Calculated properties

1. In7P2Sb5 (P1), substitutional Te on the Sb site (site 5 of 5), 1 out of 10: DFT-r2SCAN (remark: doubtful) substitutional energy 0.07 eV
2. PtPdRuO6 (P312): HLE17 N(E) within ~0.4 eV of EF 0.331 states/eV per atom, spin polarization ratio near the Fermi energy -95.05 %, maximum atom-resolved spin moment 1.542 μB
3. WO3 (tungsten trioxide) (P212121), substitutional Nb on the W site, 1 out of 8: DFT-HSE06 (remark: doubtful: the run may have ended in a false, metastable or unconverged electronic or spin state) computed max. energy gap near EF 1.970 eV, computed energy of the lowest unoccupied state relative to the highest occupied state 0.000 eV [experiment: undoped WO3 (phase not stated): band gap = 2.8 eV (indirect, approximate)]
4. (010)-oriented In5Cu2Sr surface (C2/m), 7.8 Å thick film: DFT-r2SCAN N(E) within ~0.2 eV of EF 0.466 states/eV per atom
5. AuAgSb2Te2 (Cm): DFT (LDA) volume per atom 25.5 Å3/atom
6. CuSnBaSe3 (P21/m): DFT-PBEsol volume per atom 26.2 Å3/atom
7. K2TiSnO6 (P4mm), Mn substituting for Ti, 1 in 4: TASK (remark: doubtful) N(E) within ~0.4 eV of EF 0.435 states/eV per atom, spin polarization ratio near the Fermi energy -80.48 %, net magnetic moment of the simulation cell (spin only) 5 μB
8. NdSeF (P4/nmm), neutral Nd vacancy, 24-atom cell, from the pure elements: DFT-PBEsol E_f 7.99 eV